Simulation summary

Formula; Symmetry; Theory; Result
AlBP2; P3m1; PBE0-1/3; calculated Eg^dir 3.327 eV
Mg2SrS3; P-3m1; WC; calculated Eg^dir 2.928 eV
wurtzite-kesterite Ag2ZnSnS4; -; HSE06 hybrid DFT; "calculated Eg^dir 1.765 eV; hole conductivity effective mass (directional harmonic mean) 0.476 m_0"
Hf2TiGeO8; C222; HSE06 hybrid DFT; calculated Eg^dir 4.704 eV